SiH4/anatase TiO2(101) adsorption system with a bare substrate, adsorbed as the whole molecule, 0.86 per square nanometre; r2SCAN+rVV10; shortest bond from adsorbate H to surface Ti: 2.25 Å; largest change in Si-H bond length on adsorption: 0.016 Å
atomic H adsorbed on bare TiN(111), ending in Ti, adsorbate loading of 1.08 per nm²; r2SCAN+rVV10 (remark: the slab's magnetism is unchecked; the slab's magnetism is probably much exaggerated); shortest bond from adsorbate H to surface Ti: 1.98 Å
H2 adsorbed on bare C54-TiSi2(001), coverage 0.64 per nm², intact; r2SCAN+rVV10 (remark: the thin slab distorts; the surface is metastable, as it has a lower form); shortest bond from adsorbate H to surface Ti: 2.03 Å; largest-magnitude change in H-H bond length on adsorption (signed): 0.045 Å